We ran DFT-LDA on tetragonal AgIn (space group P4/mmm, tetragonal) (-1% isotropic strain within the (100) plane) and found that its calculated energy band gap is 0.00 eV.

We ran GGA-PBE on KH3F4 (space group R-3c) (+3% uniaxial strain along [1-100]) and found that its energy relative to the unstrained structure is 0.930 meV per atom and its applied uniaxial stress (σ > 0 for tension) is 0.754 GPa.

When tetragonal NiS (space group P42/mmc, tetragonal) is calculated with PET-OMat-S (machine-learned potential), the compression modulus is 109 GPa. In the lab, NiS (phase not stated) shows a bulk modulus of 156 GPa.

We ran PET-OMAD-S (machine-learned potential) on monoclinic InLiSe (space group C2/m, monoclinic) (4 GPa) and found that its volume per atom is 23.0 Å3/atom.

When monoclinic In2GaAlN4 (space group Pm, monoclinic) (+2% isotropic strain within the (010) plane) is calculated with MACE-MPA-0 (machine-learned potential), the energy relative to the unstrained structure is 9.169 meV per atom and the avg. in-plane stress (+ = tension) is 5.450 GPa.

When cubic AuAg3 (space group Pm-3m, cubic) (lattice fixed to that of AuZn3) is calculated with PET-OMAD-S (machine-learned potential), the polycrystalline P-wave velocity is 4.853 km/s, the vt (polycrystal) is 2.241 km/s and the Debye temperature from elastic constants is 308.1 K.

We ran PBE+D3(BJ) on TaWS2Se2 (space group P-6m2) and found that its cell parameter a is 3.283 Å, its cell length c is 12.41 Å, its D_calc is 8.407 g cm⁻³ and its nearest-neighbor distance averaged over all atoms is 2.502 Å.

When cubic ZnS (uniaxial [111] strain of -0.75%) is calculated with MACE-MPA-0 (machine-learned potential), the energy relative to the unstrained structure is 0.411 meV per atom and the applied uniaxial stress (σ > 0 for tension) is -0.862 GPa.

We ran HSE on hexagonal WMoTe4 (space group P-6m2, hexagonal) (+3% isotropic strain within the (0001) plane) and found that its calculated energy band gap is 0.84 eV.

When TiMo3Se4Te4 (space group P3m1) (-1% biaxial strain in the (0001) plane) is calculated with PBE+D3(BJ), the cell parameter a is 3.374 Å, the cell length c is 26.43 Å, the D_calc is 7.408 g cm⁻³, the nearest-neighbor distance averaged over all atoms is 2.606 Å, the shortest center-to-vertex distance in the Se coordination polyhedron is 2.502 Å and the maximum distance from Se to its first-shell neighbors is 2.547 Å.

We ran GGA-PBEsol on IrTe2 (space group P-3m1) and found that its near-Fermi-level density of states (DOS, window half-width ≈ 0.2 eV) is 0.570 states/eV per atom and its mean Fermi velocity ⟨vF⟩ is 5.972 10⁵ m/s.

When tetragonal Ge5SiN8 (space group I-4, tetragonal) is calculated with optB88-vdW, the calculated smallest valence-to-conduction band gap at the same k-point is 2.363 eV.